RPBE//rev-vdW-DF2 gives ScBr2* on ScSi(010) (Sc/Si termination, cell with c < a < b) (remark: the same calculation in rev-vdW-DF2 missed its lab check) a formation energy (against Sc(s), HBr(g) and H2(g)) of -4.55 eV.